## Pb4Mg2S3Se3 (C2/m)
PBEsol results
cell volume per atom: 24 A^3/atom

## Nb2VMn3Al6 (Imm2)
LAK results
remark: doubtful: it includes the strain energy of another functional's geometry
formation energy referenced to the F-43m phases of VMnAl2 and NbMnAl2: 1.941 meV per atom

## cobalt disilicide (CoSi2) (I4/mcm), under 1.5 GPa pressure
r2SCAN results
average DOS within approximately ±0.2 eV of the Fermi level: 0.317 states/eV per atom

## CrB-type tantalum monoboride
PBEsol results
electron-phonon resistivity at 300 K: 9 uOhm cm
expt.: resistivity 100 μΩ cm (rhombic)